[rev-vdW-DF2] dissociation of Al(CH₃)₃* into Al(CH₃)₂* and CH₃* on the Al/Co-terminated CoAl(110) surface precovered with 17.6 Co atoms per nm², supercell area of 0.91 nm² (remark: this method missed its lab check on clean surfaces' barriers; no saddle, as the path falls straight to the products; a reactant or product has no intact minimum; DFT didn't follow the whole path; further bonds break past the saddle): apparent activation energy along the proposed path, relative to the reactant in the gas phase = -1.06 eV
[rev-vdW-DF2] the reaction Mo((CH3)3CN)2(N(CH3)2)2* → Mo((CH3)3CN)2(N(CH3)2)* + N(CH3)2* on Si-terminated tetragonal MoSi2(112) precovered with 19.4 Mo per nm², 1.65 nm² cell (remark: this method missed its lab check on clean surfaces' barriers; no saddle, as the path falls straight to the products): apparent activation energy along the proposed path, relative to the reactant in the gas phase = -6.08 eV
[RPBE//rev-vdW-DF2] the reaction RhCl3* → RhCl2* + Cl* on Rh(111) precovered with 15.9 Zn per nm², 1.01 nm² cell (remark: no saddle, as the path falls straight to the products; a reactant or product has no intact minimum): apparent activation energy along the proposed path, relative to the reactant in the gas phase = -0.79 eV
[RPBE//rev-vdW-DF2] bond cleavage in AlI₃* yielding AlI₂* and I* on the Al/Ni-terminated (110) facet of NiAl decorated with Ni adatoms at 22.4 nm⁻², supercell area of 0.94 nm² (remark: no saddle was found on the path; a reactant or product has no intact minimum): apparent activation energy along the proposed path, relative to the reactant in the gas phase = -2.32 eV
[RPBE//rev-vdW-DF2] the reaction Ru(CH2CHCHCH2)(CO)3* → Ru(CO)3* + CH2CHCHCH2* on Ru(0001) precovered with 7.5 NH per nm², 1.59 nm² cell (remark: the layer has a lower arrangement that the search missed; no saddle, and the path may rise further): apparent activation energy along the proposed path, relative to the reactant in the gas phase = 0.63 eV
[rev-vdW-DF2] the reaction NbI5* → NbI4* + I* on Si-terminated NbSi2(10-12) precovered with 13.7 Si per nm², 1.53 nm² cell (remark: this method missed its lab check on clean surfaces' barriers; the layer has a lower arrangement that the search missed; the barrier may be too high, as the path starts above the reactants' lowest state; no saddle was found on the path): apparent activation energy along the proposed path, relative to the reactant in the gas phase = -2.39 eV, adsorbate-induced change in the proposed pathway's maximum energy with respect to the clean surface (gas reference) = 1.09 eV
[r2SCAN+rVV10//rev-vdW-DF2] reaction CoCp(CO)2* → CoCp(CO)* + CO* on Co/Si-terminated CoSi(100) precovered with 2.6 N(CH3)2 per nm², supercell area of 1.56 nm² (remark: the same calculation in rev-vdW-DF2 missed its lab check on clean surfaces' barriers; no saddle, as the path falls straight to the products; the slab's lower magnetic state isn't used): apparent activation energy along the proposed path, relative to the reactant in the gas phase = -1.76 eV
[r2SCAN+rVV10//rev-vdW-DF2] the reaction SiH3CH3* → CH3* + SiH3* on Si-terminated CoSi2(111) precovered with 9.9 Cl per nm², 1.12 nm² cell (remark: the same calculation in rev-vdW-DF2 missed its lab check on clean surfaces' barriers; the layer has a lower arrangement that the search missed; the surface itself rearranges; may include a further rebuilding of the surface; no saddle, and the path may rise further): apparent activation energy along the proposed path, relative to the reactant in the gas phase = 3.27 eV
[optB88-vdW//rev-vdW-DF2] reaction AlH(CH3)2* → AlH(CH3)* + CH3* on Al-terminated RuAl(100) precovered with 3.1 (Cp) per nm², supercell area of 1.61 nm² (remark: the same calculation in rev-vdW-DF2 missed its lab check on clean surfaces' barriers; any barrier to entering the layer is left out; no saddle, and the path may rise further): apparent activation energy along the proposed path, relative to the reactant in the gas phase = -0.52 eV
[rev-vdW-DF2] RuF₅(ads) → RuF₄(ads) + F(ads) over I-precovered (4.1 per nm²) Ru/Si-terminated RuSi(110) of the CsCl type, supercell area of 0.97 nm² (remark: this method missed its lab check on clean surfaces' barriers; the layer rearranges into a higher form than its reference, and a lower one may exist; no saddle, as the path falls straight to the products): apparent activation energy along the proposed path, relative to the reactant in the gas phase = -3.01 eV